Calculated properties

r2SCAN+rVV10 gives ordered Hf₀.₅Ti₀.₅SeTe [Pm, No. 6] a volume of 26.4 Å3/atom. HSEsol predicts that SiC [I2₁2₁2₁, No. 24] (at a pressure of 20 GPa) (remark: doubtful: the k-points may have missed a band edge, or a crossing of bands) has a calculated direct band gap of 0.218 eV. Measurements on SiC (cubic, F-43m) at ambient pressure find a smallest direct gap of 6.0 eV (300 K). PET-OMat-S (machine-learned potential) gives InAgAu₄ [C2/m, No. 12] (remark: without LO-TO splitting) a top zone-centre optical mode of 143 cm⁻¹. r2SCAN+D3(BJ) predicts that PrHI₂ [P6₃/mmc, No. 194] has a formation energy per atom of -1.65 eV per atom. LDA gives Mo₃TaSe₇Te [P3m1, No. 156] (at a pressure of 4.5 GPa) a calculated band-gap energy of 0.00 eV. rVV10 predicts that Sb₆S₃Se₂Te₄ [Cm, No. 8] (at a pressure of 4.5 GPa) (remark: without LO-TO splitting) has a top zone-centre optical mode of 242 cm⁻¹. PBEsol gives WRu3Al2 [P4/mmm] a lattice parameter a of 2.996 Å, a c-axis length of 9.134 Å, a volumetric mass density of 10.96 g/cm³, a mean nearest-neighbor separation of 2.595 Å and an average distance between Al and its 14 nearest neighbours of 2.768 Å. HSE06 predicts that ordered Si₀.₅Ge₀.₅O₂ [P1, No. 1] (biaxial ε_∥ = +1%, (100) plane) has a calculated direct band gap of 6.427 eV.